Simulation summary

TiV$_3$Al$_2$C$_2$ [P3m1, trigonal]
functional: r²SCAN
shortest V–C distance: 2.01 Å
shortest Ti–C distance: 2.08 Å
shortest V–Al distance: 2.73 Å

Ca2Sc3S6 [C2/m]
functional: r²SCAN
cell volume per atom: 21.4 Å3/atom

V$_6$MnNi [Pm$\bar{3}$, cubic]
functional: r²SCAN
volume-normalized absorption cross section of a small nanosphere in water (400–700 nm): 11 μm²/μm³
volume-normalized absorption cross section of a small nanosphere in water (700–1350 nm): 2.6 μm²/μm³

MgAu6Ge [I4/mmm]
functional: r²SCAN
density of electronic states at ε$_F$: 0.31 per eV per atom

ErYCu$_2$O$_2$S$_2$ [P4mm, tetragonal]
functional: r²SCAN
energy separation between the two highest valence bands: 0.00 eV

C$_{15}$H$_{18}$N$_4$O$_2$ [P$\bar{1}$, triclinic]
functional: r2SCAN+rVV10
electron effective mass for density of states calculations: 7.3 mₑ
effective density of states for electrons at T = 300 K: 4.9e+20 cm^-3
energy difference between the first and second conduction bands: 0.04 eV
hole DOS effective mass: 12 mₑ
effective density of states at the valence band edge at 300 K: 1.1e+21 cm^-3
energy separation between the two highest valence bands: 0.10 eV

A15 Mo$_3$Al [Pm$\bar{3}$n, cubic]
functional: r²SCAN
compression modulus: 236 GPa

Sc$_7$SbS$_5$ [Cmcm, orthorhombic]
functional: r²SCAN
single-crystal elastic constant C44: 41.9 GPa
single-crystal elastic constant C55: 51.7 GPa
single-crystal elastic constant C66: 79.9 GPa

Y$_6$BiSb$_3$Se$_2$ [C2/m, monoclinic]
functional: r2SCAN+rVV10
DOS at the Fermi level (SOC included): 0.31 per eV per atom

AuSn$_4$Sb [Cmcm, orthorhombic]
functional: r²SCAN
ΔH$_f$: 0.06 eV atom⁻¹

Ba$_2$ScHO$_3$ [P4/nmm, tetragonal]
functional: r²SCAN
avg. Bader charge (Ba): 1.50 e
avg. Bader charge (Sc): 2.01 e
avg. Bader charge (O): -1.42 e
avg. Bader charge (H): -0.74 e

Mg2RhZn [Pm]
functional: r²SCAN
cell volume per atom: 15.8 Å3/atom

Ga$_2$SnF$_8$ [P$\bar{3}$m1, trigonal]
functional: r2SCAN shifted to the HSE06 gap
refractive index for 589 nm light polarised normal to the c axis: 1.63
refractive index n$_c$ at 589 nm: 1.70

P [Amm2, orthorhombic]
functional: r2SCAN+rVV10
elastic shear modulus: 16.4 GPa
modulus of elasticity: 40.4 GPa
Poisson's ratio: 0.23
density: 2.40 g/cm^3
incompressibility K: 16.6 GPa
universal anisotropy index (5G_V/G$_R$ + K$_V$/K$_R$ − 6): 6.3
experiment: P (black, Cmce): bulk modulus 30 GPa; P (cubic P4, I-43m): density 1820 kg/m³ (298 K); P (plastic crystal phase): shear modulus 1.8 GPa; P (white, I-43m): Young's modulus 4.61 GPa, Poisson's ratio 0.335

La$_3$Au$_2$Sn$_4$ [C2/m, monoclinic]
functional: r²SCAN
ε$_2$ at 0.5 eV excluding the intraband (Drude) term: 31
ε$_2$ at 0.75 eV excluding the intraband (Drude) term: 34
ε$_2$ at 1 eV excluding the intraband (Drude) term: 28
ε$_2$ at 1.25 eV excluding the intraband (Drude) term: 23
ε$_2$ at 1.5 eV excluding the intraband (Drude) term: 20
ε$_2$ at 2 eV excluding the intraband (Drude) term: 15

Y$_3$RhSn$_2$ [Pnma, orthorhombic]
functional: r²SCAN
magnetic moment: 0.05 μB/atom